DFT results

Calculations on thermal ALD of Ru on Ru(0001) from Ru(MeCp)2, then O3, then H2 (doses: 10 Pa for 2 s then 100 Pa for 10 s then 100 Pa for 10 s, with 5 s purges) with a mean-field microkinetic model on rev-vdW-DF2 (worse than guessing on published processes) (remark: this model missed its lab check; the model has no sink for the precursor's carbon, so any that stays limits growth; no sign that the precursor is stable; rests on which adsorbates are assumed to crowd each other; the precursor may go on decomposing, so the real window may end far lower; the film may be impure) yield a maximum ALD window temperature in a 50–400 °C scan of 400 °C.